| compound | space group | case | theory | remark | result |
|---|---|---|---|---|---|
| gaseous Pt(cod) | - | name: (1,5-cyclooctadiene)platinum | binary-encounter-Bethe (BEB) theory on G0W0 levels//ωB97X-D3(BJ) | not checked against measurements | Maxwellian EII rate coefficient at kT_e = 2 eV 1.9e-15 m³/s; Maxwellian EII rate coefficient at kT_e = 3 eV 1.1e-14 m³/s; Maxwellian EII rate coefficient at kT_e = 5 eV 5.8e-14 m³/s; Maxwellian EII rate coefficient at kT_e = 10 eV 2.5e-13 m³/s |
| α-Al2O3 | R-3c | (Y_Al + V_Al) complex, lowest formation energy configuration for each q | DFT (r2SCAN) | not checked against measurements | algebraically smallest eigenvalue of Pij, the elastic dipole tensor, in the -1 charge state with EF at the valence-band edge (positive if the crystal expands) 15.4 eV; P2 (principal elastic dipole components ordered P1 ≤ P2 ≤ P3, positive = expansive), q = -1, EF = E_VBM 26.5 eV; elastic dipole tensor, max. principal value (q = -1, EF at VBM, > 0 for expansion) 34.1 eV |
| Si(100)(2×1) with 0.5 ML OH and 0.5 ML H paired on each dimer, with OH confined to one side of the row | - | N atom (in a molecule with no bond to the surface; bonded to 2 C) of intact adsorbed 1,2,4-triazole, surface coverage 0.85 nm⁻² | r2SCAN ΔSCF on r2SCAN+rVV10 geometries | the surface is metastable, as it has a lower form | N 1s BE (vs. E_vac of the adsorbate-free surface, one-point calibration to experiment) 403.76 eV |
| breakdown of Ru(PF3)3 already adsorbed on Al/Ru-terminated RuAl(110) into Ru(PF3)2* and PF3* | - | - | RPBE//rev-vdW-DF2 | this method puts whole depositions too far uphill; a pose with a barely broken bond is lower | energy of reaction with all species adsorbed separately -0.74 eV |
| CHCCHCCHO* + O* -> CHCCHCCO* + OH* on Rh (100) | - | - | RPBE//rev-vdW-DF2 | - | barrier height from the separately adsorbed reactants 1.01 eV |
| baddeleyite-type HfO2 | - | (S_O + Sn_Hf) complex, charge -1, spin 1/2, on the O site with 3 Hf at a mean 2.08 Å, about C1 symmetry, nucleus: O with 2 Hf at 2.01 to 2.09 Å and 1 Sn at 2.04 Å, 2.04 Å from the atom with the most spin | DD-PBE0 on HSE06 geometries | this charge is never the stable one | isotropic ¹⁷O HFCC -42.3 MHz; A_dip(¹⁷O) (A∥ = A_iso + 2A_dip) -6.37 MHz; ¹⁷O nuclear quadrupole coupling e²Qq/h -2.02 MHz; N↑ − N↓ in the atom's Voronoi cell 0.041 electrons |
| non-crystalline InGaZnO4 | - | In atom (neighbours O at 2.14, 2.15, 2.16, 2.18, 2.19 and 2.20 Å; nearest metal Zn at 2.95 Å; 3.23 Å from the defect) at an O vacancy with one H 2.7 Å away (charge 0; as H on metal; the missing O was bonded to 1 In, 1 Ga and 1 Zn; the metals nearest to the vacant site are In at 2.0 Å, Zn at 2.1 Å, Zn at 2.3 Å, Zn at 3.1 Å and In at 3.2 Å) | LAK on r2SCAN geometries | a learned potential made the glass; the structure isn't a minimum in HSE06; it may ionize in a larger cell; this form is never the stable one in HSE06 | s contribution to the local spin moment in the PAW sphere 0.003 electrons; l = 1 projected spin population in the atom's PAW augmentation sphere 0.000 electrons; l = 2 spin population in the atom's PAW augmentation sphere 0.000 electrons |
| rearranged amorphous SiO2 with F | - | one impact of a neutral 50 eV Ar atom, angle of incidence 30° (normal = 0°), 1.24 Å from O 2.6 Å below the top and 1.90 Å from Si 4.0 Å below the top, 0 K, depth below the topmost host atom, negative for positions above it | r2SCAN molecular dynamics | one trajectory, not a mean; a learned potential made the glass | potential energy change at 160 fs 10.96 eV |
| TiN(111), with a full layer of NH in the places of the next N | - | Hf atom (bonded to 4 F, and to 3 N of the surface) of intact adsorbed HfF4, coverage 1.08 per nm² | r2SCAN+rVV10 | an idealized termination | shortest Hf–F bond length 1.97 Å; longest Hf–F bond 1.98 Å; shortest Hf–N bond length to the surface 2.35 Å; max. Hf-N bond length (adsorbate-substrate) 2.63 Å; vertical position with respect to the top non-H surface atom prior to adsorption 1.8 Å |
| Ge-O bond breaking by HF(aq) in SiGe modeled as a GeH2(SiH3)-OH cluster | - | 1 M etchant, 3 more waters treated explicitly, associative channel | ωB97M-V/SMD//B3LYP-D4 | this method missed its lab check | log10 of the reaction rate per bond in 1/s from the Eyring equation at 25 °C with 1 M etchant 2.0; dilute-limit log k at 25 °C (k = second-order Eyring rate constant per bond in M⁻¹ s⁻¹) 2.0 |
| vacancy on the Si sublattice near the nitrided SiO2/4H-SiC interface on the polar faces | - | 3.2 Å into the 4H-SiC from interface 1, the Si face, (0001), of 4H-SiC against nitrided SiO2, at a site bonded to 4 C | HISS | one site in one model; the defect moves or rebonds away from this site; its rebonding leaves an atom further out short of a bond; the same calculation in HSE06 missed its lab check | (+2/+1) charge transition level above the VBM of 4H-SiC 1.16 eV |
| reaction Cu(hfac)(cod)* → Cu(hfac)* + cod* on Al-terminated θ-CuAl2(001) precovered with 3.8 CH3 per nm² | - | 1.83 nm² cell, cod: 1,5-cyclooctadiene, hfac: hexafluoroacetylacetonate | harmonic transition-state theory on rev-vdW-DF2 | this method missed its lab check on clean surfaces' barriers; the saddle has no imaginary mode on a rigid slab; the surface itself rearranges; the search may have missed a lower arrangement of the layer; may be too fast, as any rise to the separated fragments isn't counted; further bonds break past the saddle | log10 of the unblocked reaction probability per gas-surface encounter at 300 °C (no blocking by the layer) 0.0 |
| Ti5Si3 | P6_3/mcm | Bi_Si | DFT (r2SCAN) | not checked against measurements | solution energy of Bi relative to bulk Bi and bulk Si 2.27 eV |
| gaseous Cu(nacnac)(CNMe) | - | name: (N,N'-dimethyl-2,4-pentanediiminato)(methyl isocyanide)copper | ωB97M-V//ωB97X-D3(BJ) | the ion is at best metastable | C 2p component of the MO hosting the attached electron after geometry relaxation of the anion 64 %; N 2p component of the MO hosting the attached electron after geometry relaxation of the anion 11 %; Cu 3d component of the MO hosting the attached electron after geometry relaxation of the anion 6 %; contribution from outside the free atoms' occupied shells to the extra electron's orbital in the optimised anion 10 %; excess-electron orbital RMS radius (optimised anion) 2.2 Å |
| substitutional vanadium on an tantalum site in a-TaB2 | - | sample mean, one value per site | PBEsol on r2SCAN geometries | not checked against measurements; a learned potential made the glass; sites were chosen for an easy hop of the host's atom | defect-pair binding energy with a neighbouring V_Ta (positive: attractive, negative: repulsive) -0.17 eV; jump barrier into an adjacent tantalum vacancy 1.41 eV; Q − Q_self for the vacancy hop, with Ta as the self-diffusing atom (barrier difference less binding) -0.38 eV |
| the reaction Al(acac)Cl2* → Al(acac)Cl* + Cl* on Al/Cu-terminated η2-CuAl(001) (axes b < c < a) | - | acac: acetylacetonate | optB88-vdW//rev-vdW-DF2 | this method puts whole depositions too far uphill | energy of reaction with all species adsorbed separately -0.27 eV |
| YAG (Y3Al5O12) | Ia-3d | Co_Y | hybrid DFT (HSE06) | this method missed its lab check on levels | zero-phonon line (ZPL) for electron capture at q = 0 4.49 eV; E_rel (e⁻ capture at q = 0) 1.10 eV; mean phonon energy Eph for capture of an electron by the 0 charge state 71 meV; S (Huang–Rhys, lower bound) for e⁻ capture at q = 0 15.5; classical nonradiative multiphonon (NMP) barrier for electron capture in charge state 0 2.60 eV; luminescence peak if a centre of charge 0 captures an electron radiatively 3.39 eV |
| non-crystalline In–Ga–Zn oxide with [In]:[Ga]:[Zn] = 1:2:1 | - | Ga atom (neighbours O at 1.85, 1.96, 1.97 and 2.19 Å; H at 1.60 Å; nearest metal Ga at 3.04 Å; 1.6 Å from the defect) at interstitial H (charge -1; as H on metal; nearest metals Ga at 1.6 Å, Zn at 2.1 Å, In at 2.8 Å, Zn at 3.0 Å and Zn at 3.2 Å) | HSE06 on r2SCAN geometries | such values missed their lab check; a learned potential made the glass; usually not the lowest form at this charge | quadrupole interaction constant C_Q of the ⁷¹Ga nucleus -32.5 MHz; EFG asymmetry parameter η 0.25 |
| HfSiO4 | I41/amd | Sn on Hf's site, charge -1, spin 1/2, about D2d symmetry, nucleus: Si with 4 O at 1.61 to 1.63 Å, 3.65 Å from the atom with the most spin, mean of 4 alike | r2SCAN on HSE06 geometries | this charge is never the stable one; the isotropic part lacks core polarization | isotropic part of the ²⁹Si hyperfine tensor -16.9 MHz; ²⁹Si anisotropic hyperfine parameter b (with A∥ = a + 2b) -1.40 MHz |
| Pd | Fm-3m | P–vacancy complex, vacancies in thermal equilibrium, PH3 and H2 partial pressures of 1 bar each, neglecting compound formation | PBEsol on rescaled r2SCAN geometries | not checked against measurements; run without spin, though r2SCAN would give the crystal moments; beyond the dilute limit, so only a formal value | base-10 logarithm of the solid solubility of phosphorus at 100 °C in atoms per matrix atom 19.9; base-10 logarithm of the solid solubility of phosphorus at 400 °C in atoms per matrix atom 12.1; base-10 logarithm of the solid solubility of phosphorus at 800 °C in atoms per matrix atom 8.6 |
| hydroxylated monoclinic ZrO2(-111), with 4.5 bridging OH per nm² | - | band of the bend of OH bonded to Hf and Zr (mixed with the bend of OH bonded to Hf and two Zr; the highest in wavenumber of 3 such; one mode per cell) at the reacting site after the step O-HfCl3* + H2O → O-HfCl2(OH)* + HCl (earlier: HfCl4 binds at O-H and loses Cl as HCl), 1.3 nm² cell | r2SCAN+rVV10 | such values missed their lab check in r2SCAN+rVV10; the product may have lower forms | harmonic wavenumber 871 cm-1; harmonic frequency of the deuterated isotopologue (D replacing H) 643 cm-1 |
| 2×1-reconstructed clean Si(001) | - | reaction Bi (second layer) + Si (top layer) → Bi (top layer) + Si (second layer) (direct exchange between the top two layers; the two bonded atoms swap places directly, with no adatom or vacancy to help), 2.36 nm² simulation cell | transition-state theory on r2SCAN+rVV10 | not checked against measurements | log10 of the rate coefficient in s⁻¹ for the barrier crossing out of an intermediate at 400 °C 8.0; log10 of the rate coefficient in s⁻¹ for the barrier crossing out of an intermediate at 600 °C 9.2; log10 of the rate coefficient in s⁻¹ for the barrier crossing out of an intermediate at 800 °C 9.9; log10 of the rate coefficient in s⁻¹ for the barrier crossing out of an intermediate at 1000 °C 10.5 |
| reaction Ir(MeCp)(chd)* → Ir(cyclo[CH2CHCHCHCHCH])(MeCp)* + H* on Ir(211) precovered with 7.7 O per nm² | - | 1.82 nm² cell, chd: 1,3-cyclohexadiene | harmonic transition-state theory on rev-vdW-DF2 | this method missed its lab check on clean surfaces' barriers; an adsorbate's ring lies on the surface, and has nearly left its metal; an adsorbed state may be short-lived; the barrier may be far too high, as the path may not begin at the reactant's lowest pose; may be too fast, as any rise to the separated fragments isn't counted | lg(k_fwd/s⁻¹) at 200 °C 1.4; lg(k_fwd/s⁻¹) at 300 °C 3.2; lg(k_fwd/s⁻¹) at 400 °C 4.5 |
| zinc-blende GaSb | F-43m | vanadium (V, which isn't a vacancy) on Ga's site | r2SCAN+rVV10 with HSE06 band edges | a charge may not be stable; a further charge may be stable; this method missed its lab check | upper limit of the stable charge-state range 0.00 e; lower limit of the stable charge states -1 e |